DFT results

Task: estimate the harmonic transition-state theory on r2SCAN+rVV10//rev-vdW-DF2 result for the reaction CH2CCHC* → CHCCHC* + H* on Ru(10-11) (remark: the same calculation in rev-vdW-DF2 missed its lab check on barriers).
Answer: log10 of the forward rate constant in s⁻¹ (200 °C) 11.3, log10 of the forward rate constant in s⁻¹ (300 °C) 11.6, log10 of the forward rate constant in s⁻¹ (400 °C) 11.9 and log10 of the backward rate constant in s⁻¹ (300 °C, per site at unit coverages) 6.4

Task: estimate the harmonic transition-state theory on rev-vdW-DF2 result for the reaction Ir(EtCp)(chd)* → Ir(cyclo[C(CHCH3)CHCHCHCH])(chd)* + H* on Ir(211) precovered with 7.7 O per nm² (1.82 nm² cell, chd: 1,3-cyclohexadiene) (remark: this method missed its lab check on clean surfaces' barriers; DFT didn't follow the whole path; may be too fast, as any rise to the separated fragments isn't counted).
Answer: log10 of the forward rate constant in s⁻¹ (200 °C) 5.0, log10 of the forward rate constant in s⁻¹ (300 °C) 5.9, log10 of the forward rate constant in s⁻¹ (400 °C) 6.5 and log10 of the reaction probability per collision from the gas (300 °C, if the layer doesn't block it) 0.0

Q: What does harmonic transition-state theory on RPBE//rev-vdW-DF2 give for the reaction CH3C(CH)N* → CH3C(C)N* + H* on Mo(321)?
A: The log10 of the forward rate constant in s⁻¹ (200 °C) is 6.6, the log10 of the forward rate constant in s⁻¹ (300 °C) is 7.7, the log10 of the forward rate constant in s⁻¹ (400 °C) is 8.5 and the log10 of the backward rate constant in s⁻¹ (300 °C, per site at unit coverages) is 3.6.

Q: What does harmonic transition-state theory on RPBE//rev-vdW-DF2 give for the reaction Ru(chd)(CO)3* → Ru(chd)(CO)2* + CO* on Al-terminated RuAl(100) (chd: 1,3-cyclohexadiene) (remark: an adsorbed state has a lower form, perhaps behind a barrier; DFT didn't follow the whole path; the reactant is unbound in this method, so this means little)?
A: The log10 of the forward rate constant in s⁻¹ (200 °C) is 5.5, the log10 of the forward rate constant in s⁻¹ (300 °C) is 6.6 and the log10 of the forward rate constant in s⁻¹ (400 °C) is 7.4.

Q: What does harmonic transition-state theory on rev-vdW-DF2 give for MoO2(NH)Cl* decomposition to MoO2(NH)* + Cl* over Mo/N-terminated β-Mo2N(001) (remark: this method missed its lab check on barriers; the program warned about an electronic state)?
A: The log10 of the forward rate constant in s⁻¹ (200 °C) is 10.7, the log10 of the forward rate constant in s⁻¹ (300 °C) is 11.1, the log10 of the forward rate constant in s⁻¹ (400 °C) is 11.4 and the log10 of the backward rate constant in s⁻¹ (300 °C, per site at unit coverages) is 11.4.

Task: estimate the harmonic transition-state theory on r2SCAN+rVV10//rev-vdW-DF2 result for CH3N(CH2)CH3(ads) → CH3N(CH)CH3(ads) + H(ads) on the Rh(111) surface (remark: the same calculation in rev-vdW-DF2 missed its lab check on barriers; the slab's lower magnetic state isn't used).
Answer: log10 of the forward rate constant in s⁻¹ (200 °C) 10.3, log10 of the forward rate constant in s⁻¹ (300 °C) 10.7, log10 of the forward rate constant in s⁻¹ (400 °C) 11.0 and log10 of the backward rate constant in s⁻¹ (300 °C, per site at unit coverages) 7.3

Task: estimate the harmonic transition-state theory on r2SCAN+rVV10//rev-vdW-DF2 result for the surface reaction CH3NH2(ad) → CH3(ad) + NH2(ad) on Si-terminated MoSi2(10-11) (hexagonal phase) (remark: the same calculation in rev-vdW-DF2 missed its lab check on barriers).
Answer: log10 of the forward rate constant in s⁻¹ (200 °C) -9.6, log10 of the forward rate constant in s⁻¹ (300 °C) -5.7, log10 of the forward rate constant in s⁻¹ (400 °C) -2.9, log10 of the backward rate constant in s⁻¹ (300 °C, per site at unit coverages) -17.2 and log10 of the reaction probability per collision from the gas (300 °C) -10.8

Task: estimate the harmonic transition-state theory on RPBE//rev-vdW-DF2 result for the reaction W((CH3)3CN)2(N(CH3)2)2* + H* → W((CH3)3CN)2(N(CH3)2)* + HN(CH3)2* on W(110).
Answer: log10 of the forward rate constant in s⁻¹ (200 °C, per site at unit coverages) 0.7, log10 of the forward rate constant in s⁻¹ (300 °C, per site at unit coverages) 3.1, log10 of the forward rate constant in s⁻¹ (400 °C, per site at unit coverages) 4.8 and log10 of the backward rate constant in s⁻¹ (300 °C, per site at unit coverages) -5.2

Task: estimate the harmonic transition-state theory on r2SCAN+rVV10//rev-vdW-DF2 result for the reaction Pt(PF3)* → Pt* + PF3* on Si-terminated PtSi(011) (axes b < a < c) (remark: the same calculation in rev-vdW-DF2 missed its lab check on barriers).
Answer: log10 of the forward rate constant in s⁻¹ (200 °C) -6.1, log10 of the forward rate constant in s⁻¹ (300 °C) -2.6, log10 of the forward rate constant in s⁻¹ (400 °C) -0.2 and log10 of the backward rate constant in s⁻¹ (300 °C, per site at unit coverages) 11.6

Q: What does harmonic transition-state theory on r2SCAN+rVV10//rev-vdW-DF2 give for the reaction CH3NC(CH3)NCH2* + O* → CH3NC(CH3)NCH* + OH* on the Ni(111) surface (remark: the same calculation in rev-vdW-DF2 missed its lab check on barriers)?
A: The log10 of the forward rate constant in s⁻¹ (200 °C, per site at unit coverages) is 2.0, the log10 of the forward rate constant in s⁻¹ (300 °C, per site at unit coverages) is 4.0, the log10 of the forward rate constant in s⁻¹ (400 °C, per site at unit coverages) is 5.5 and the log10 of the backward rate constant in s⁻¹ (300 °C, per site at unit coverages) is 3.4.

Q: What does harmonic transition-state theory on optB88-vdW//rev-vdW-DF2 give for the surface reaction AlH(CH3)_ads → AlH_ads + CH3_ads at the Al/Ir-terminated (110) surface of IrAl (remark: the same calculation in rev-vdW-DF2 missed its lab check on barriers; a bond is so stretched that an adsorbate may be little more than its pieces; the barrier may be far too high, as the path may not begin at the reactant's lowest pose; an earlier saddle may be higher)?
A: The log10 of the forward rate constant in s⁻¹ (200 °C) is -3.8, the log10 of the forward rate constant in s⁻¹ (300 °C) is -1.2 and the log10 of the forward rate constant in s⁻¹ (400 °C) is 0.7.

Task: estimate the harmonic transition-state theory on r2SCAN+rVV10//rev-vdW-DF2 result for the Al-terminated γ-TiAl(110) surface reaction TiBr4* + Al(N(CH3)2)3* → TiBr3* + Al(N(CH3)2)3Br* (remark: the same calculation in rev-vdW-DF2 missed its lab check on barriers; the energy of spin polarization is rev-vdW-DF2's; the program warned about an electronic state; the slab's lower magnetic state isn't used).
Answer: log10 of the forward rate constant in s⁻¹ (200 °C, per site at unit coverages) 1.8, log10 of the forward rate constant in s⁻¹ (300 °C, per site at unit coverages) 3.8, log10 of the forward rate constant in s⁻¹ (400 °C, per site at unit coverages) 5.2 and log10 of the backward rate constant in s⁻¹ (300 °C, per site at unit coverages) 7.4